DFT results

Formula & System & Method & Remark & Result \\
\hline
SiCl3 on the (101) face of low-cristobalite SiO2 bearing 4.9 single silanol groups per nm² & coverage 0.61 × 10¹⁴ cm⁻², molecular state & r2SCAN+rVV10 & - & shortest O-H···Cl hydrogen bond length, from surface H to acceptor Cl 2.50 angstrom; maximum change in Si–Cl bond length upon adsorption 0.033 angstrom \\
2,2,6,6-tetramethyl-3,5-heptanedione (enol) adsorbed on 4H-SiC(0001), with one OH on each top Si atom & coverage 0.56 per nm², intact & r2SCAN+rVV10 & an idealized termination & shortest hydrogen bond donated by surface O-H groups, H···O distance 1.97 angstrom \\
Ru(acac)3 adsorbed on hydroxylated α-Al2O3(0001), with 15.3 bridging OH per nm² & coverage 0.73 × 10¹⁴ cm⁻², molecular state & r2SCAN+rVV10 & - & shortest hydrogen bond donated by surface O-H groups, H···O distance 2.08 angstrom; maximum change in Ru–O bond length upon adsorption 0.036 angstrom; maximum change in C–H bond length upon adsorption 0.010 angstrom \\
adsorbed Cl2 on a hydroxylated rutile SnO2(110) slab with 4.7 terminal OH and 4.7 bridging OH per square nanometre & coverage 0.78 × 10¹⁴ cm⁻², molecular state & r2SCAN+rVV10 & - & shortest O-H···Cl hydrogen bond length, from surface H to acceptor Cl 2.41 angstrom; largest adsorption-induced change in Cl-Cl bond length 0.044 angstrom \\
NH3 on AlN(10-10) capped by one F per surface Al and one H per surface N & coverage 1.08 × 10¹⁴ cm⁻², molecular state & r2SCAN+rVV10 & - & shortest hydrogen bond donated by surface N-H groups, H···N distance 1.94 angstrom; maximum change in N–H bond length upon adsorption 0.002 angstrom \\
tBuCOOH adsorbed on amorphous Si2N2O with 1.7 NH2, 3.4 OH and 3.4 NH per nm² & coverage 0.85 × 10¹⁴ cm⁻², molecular state & r2SCAN+rVV10 & one small patch, and a learned potential made the glass; the surface is metastable, as it has a lower form & shortest O-H···N hydrogen bond length, from adsorbate H to acceptor N 1.65 angstrom; maximum change in O–H bond length upon adsorption 0.060 angstrom; maximum change in C–O bond length upon adsorption -0.035 angstrom \\
tricarbonyl(2,3-dimethylbutadiene)ruthenium adsorbed on Si(100)-(2×1), with one OH and one H on each dimer, and every OH on the same side of the row & coverage 0.85 × 10¹⁴ cm⁻², molecular state & r2SCAN+rVV10 & - & shortest hydrogen bond donated by surface O-H groups, H···O distance 2.00 angstrom; maximum change in Ru–C bond length upon adsorption 0.015 angstrom \\
SiMe3(OMe) adsorbed on amorphous Si3N4 with 4.3 NH2 and 4.3 NH per nm² & coverage 0.86 per nm², intact & r2SCAN+rVV10 & one small patch, and a learned potential made the glass; the surface is metastable, as it has a lower form & shortest N-H···O hydrogen bond length, from surface H to acceptor O 2.06 angstrom; maximum change in Si–O bond length upon adsorption 0.018 angstrom; maximum change in C–O bond length upon adsorption 0.010 angstrom \\
SiMe3Cl adsorbed on Si0.5Ge0.5(100), with OH on each dimer's Si and H on its Ge, on alternate sides of the row & coverage 0.82 × 10¹⁴ cm⁻², molecular state & r2SCAN+rVV10 & one random arrangement of the alloy & shortest O-H···Cl hydrogen bond length, from surface H to acceptor Cl 2.24 angstrom; maximum change in Si–Cl bond length upon adsorption 0.049 angstrom \\
HCl on TiN(111) with the next N layer replaced by a full layer of F & coverage 1.08 × 10¹⁴ cm⁻², molecular state & r2SCAN+rVV10 & an idealized termination & shortest Cl-H···F hydrogen bond length, from adsorbate H to acceptor F 2.10 angstrom; maximum change in Cl–H bond length upon adsorption 0.004 angstrom \\
SiH3(NMe2) adsorbed on hydroxylated wurtzite ZnO(10-10), with 3.0 terminal OH, 3.0 bridging OH and 3.0 H2O per nm² & coverage 0.75 × 10¹⁴ cm⁻², molecular state & r2SCAN+rVV10 & at best metastable, as a reacted form is lower in r2SCAN+rVV10 & shortest O-H···N hydrogen bond length, from surface H to acceptor N 2.01 angstrom; maximum change in Si–N bond length upon adsorption 0.019 angstrom; maximum change in C–N bond length upon adsorption 0.011 angstrom \\
SiMe3(NHSiMe3) adsorbed on amorphous HfO2 with 6.7 OH per nm² & coverage 0.84 per nm², intact & r2SCAN+rVV10 & one small patch, and a learned potential made the glass & shortest O-H···N hydrogen bond length, from surface H to acceptor N 1.88 angstrom; maximum change in Si–N bond length upon adsorption 0.022 angstrom; maximum change in N–H bond length upon adsorption 0.010 angstrom \\